Simulation summary

| Compound | System | Functional | Remark | Result |
|---|---|---|---|---|
| amorphous indium gallium oxide with an atomic In:Ga ratio of 1:1 | O atom (bonded to 2 In and 2 Ga; 3.28 Å from the defect) at interstitial H (charge -1; as a hydroxyl; nearest metals Ga at 2.3 Å, Ga at 2.6 Å, In at 2.6 Å, In at 2.9 Å and Ga at 3.1 Å) | LAK on r2SCAN geometries | such values missed their lab check; a learned potential made the glass; metals trap two of the electrons, and in HSE06 such forms are almost never as stable as charge +1; includes a lasting rearrangement of the glass | ¹⁷O quadrupole coupling C_Q (eQV_zz/h) -3.17 MHz |
| amorphous SiBCN with 8% H (modelled as Si28B24N54C8H10) | reaction B-N + CH3OH → B-OCH3 + H-N of one molecule with one B-N bond, at one 1.44 Å bond picked as typical, with the attacked B bonded to 2 N and 1 C, and the leaving N to 2 B and 1 Si at angles of 117° and 121° to the bond | transition-state theory on r2SCAN+rVV10 | not checked against measurements; the glass is a bond-switching model; other bonds change too; this glass's gap and easiest reactions may be those of defects; the attacked bond doesn't fully break; counted from a lower form of the glass; no tunnelling or back reaction | lg r at 400 °C (reaction frequency r per bond in s⁻¹, gas uptake equilibrated at 1 bar) -5.0; lg r at 900 °C (reaction frequency r per bond in s⁻¹, gas uptake equilibrated at 1 bar) -1.1 |